DFT results

GGA-PBEsol predicts that a (001) slab of MnP-type PdSn (12.6-Å-thick slab) has a near-Fermi-level density of states (DOS, window half-width ≈ 0.2 eV) of 0.466 states/eV per atom. GGA-PBEsol gives the (10-10) surface of CaMg2 (P63/mmc) (5.4 Å film) a near-Fermi-level density of states (DOS, window half-width ≈ 0.2 eV) of 0.826 states/eV per atom.